First-principles data

At the DFT (PBEsol) level, tetragonal (P42/nmc) HfO2 with Lu on 3.12% of the cation sites and Nb on 3.12% of the cation sites (stress-free, one quasi-random Hf30LuNbO64 cell) (remark: not checked against measurements) shows a short lattice constant of the pseudocubic cell of 5.047 Å, a middle pseudocubic lattice parameter of 5.051 Å and a longest pseudocubic lattice constant of 5.172 Å.
At the r²SCAN+rVV10 level, monoclinic (P21/c) ZrO2 with Ba on 3.12% of the cation sites and compensating vacancies on 1.56% of the O sites (clamped to the polar phase's (001) plane at -1% biaxial strain, in its own lowest orientation, one quasi-random Zr31BaO63 cell) (remark: not checked against measurements) shows a short lattice constant of the pseudocubic cell of 5.012 Å, a middle pseudocubic lattice parameter of 5.238 Å and a longest pseudocubic lattice constant of 5.323 Å.
At the DFT (PBEsol) level, (In, Ta)-codoped t-HfO2 (P42/nmc) with dopants on 6.25% and 6.25% of cation sites, respectively (stress-free, one quasi-random Hf28In2Ta2O64 cell) (remark: not checked against measurements) shows a short lattice constant of the pseudocubic cell of 5.056 Å, a middle pseudocubic lattice parameter of 5.057 Å and a longest pseudocubic lattice constant of 5.194 Å.
At the DFT (PBEsol) level, monoclinic (P21/c) ZrO2 with Se on 1.56% of the anion sites (stress-free, Zr32O63Se cell) (remark: not checked against measurements) shows a short lattice constant of the pseudocubic cell of 5.136 Å, a middle pseudocubic lattice parameter of 5.253 Å and a longest pseudocubic lattice constant of 5.265 Å.
According to hybrid DFT (HSE06), Sn-substituted HfO2 with the tetragonal P42/nmc structure and an Sn cation fraction of 3.12% (stress-free, one quasi-random Hf31SnO64 cell) (remark: not checked against measurements) has a short lattice constant of the pseudocubic cell of 5.060 Å, a middle pseudocubic lattice parameter of 5.060 Å and a longest pseudocubic lattice constant of 5.199 Å.
At the DFT (r2SCAN) level, monoclinic (P21/c) Hf0.5Zr0.5O2 with La on 6.25% of the cation sites, compensating vacancies on 1.56% of the O sites and uncompensated vacancies on 3.12% of the O sites (stress-free, one quasi-random Hf15Zr15La2O61 cell) (remark: not checked against measurements) shows a short lattice constant of the pseudocubic cell of 5.141 Å, a middle pseudocubic lattice parameter of 5.242 Å and a longest pseudocubic lattice constant of 5.310 Å.
At the DFT (LDA) level, layer-doped t-ZrO2 (P42/nmc, La cation fraction 12.5%, adjacent cation planes parallel to the polar phase's ac plane filled in succession, charge compensated by vacancies on 3.12% of the O sublattice) (stress-free, Zr28La4O62 cell) (remark: not checked against measurements; the tetragonal cell is distorted, and is tetragonal only on average) shows a short lattice constant of the pseudocubic cell of 5.108 Å, a middle pseudocubic lattice parameter of 5.126 Å and a longest pseudocubic lattice constant of 5.141 Å.
According to DFT (LDA), tetragonal (P42/nmc) HfO2 (clamped to the polar phase's (111) plane at -1% biaxial strain, in its own lowest orientation) (remark: not checked against measurements) has a short lattice constant of the pseudocubic cell of 4.989 Å, a middle pseudocubic lattice parameter of 4.991 Å and a longest pseudocubic lattice constant of 5.106 Å.
At the DFT (r2SCAN) level, m-HfO2 (P21/c) with Ce on 12.5% of cation sites, layered dopant ordering in contiguous cation planes normal to the polar-phase c axis (stress-free, Hf28Ce4O64 cell) shows a short lattice constant of the pseudocubic cell of 5.170 Å, a middle pseudocubic lattice parameter of 5.230 Å and a longest pseudocubic lattice constant of 5.352 Å.
According to DFT (LDA), antipolar orthorhombic (Pbca) ZrO2 doped with 6.25 cat.% Sc, charge-compensated by oxygen vacancies on 1.56% of the O sites (clamped to the polar phase's (001) plane at -3% biaxial strain, in its own lowest orientation, one quasi-random Zr30Sc2O63 cell) (remark: not checked against measurements) has a short lattice constant of the pseudocubic cell of 4.865 Å, a middle pseudocubic lattice parameter of 5.045 Å and a longest pseudocubic lattice constant of 5.253 Å.
According to DFT (LDA), Hf0.5Zr0.5O2:Al,Si (P21/c monoclinic), Al on 6.25% and Si on 3.12% of cation sites, compensating vacancies on 1.56% of O sites (stress-free, one quasi-random Zr15Hf14Al2SiO63 cell) (remark: not checked against measurements) has a short lattice constant of the pseudocubic cell of 5.060 Å, a middle pseudocubic lattice parameter of 5.104 Å and a longest pseudocubic lattice constant of 5.242 Å.
According to r²SCAN+rVV10, HfO2:Mg (3.12 cat%) in the monoclinic P21/c phase with compensating V_O on 1.56% of sites (clamped to the polar phase's (001) plane at 0% biaxial strain, in its own lowest orientation, one quasi-random Hf31MgO63 cell) (remark: not checked against measurements) has a short lattice constant of the pseudocubic cell of 5.015 Å, a middle pseudocubic lattice parameter of 5.223 Å and a longest pseudocubic lattice constant of 5.249 Å.